Computed values

| Crystal | Space group | Theory | Color coordinate L* | CIELAB red-green coordinate a* | CIELAB b* | Chroma in the CIE L*a*b* colour space |
|---|---|---|---|---|---|---|
| strontium indium bismuth nitride (Sr2InBiN) | P4/mmm, tetragonal | r2SCAN+rVV10 | 77 | 2 | 1 | 2 |
| Mg6Pt5Zn intermetallic | P2/m, monoclinic | r2SCAN meta-GGA | 85 | 0.00 | 3 | 3 |
| Ba4Zn3Bi8 intermetallic | P-4m2, tetragonal | r2SCAN+rVV10 | 65 | 2 | -12 | 12 |
| Hf3TiZn2 intermetallic | P4mm, tetragonal | r2SCAN meta-GGA | 78 | 0.00 | -2 | 2 |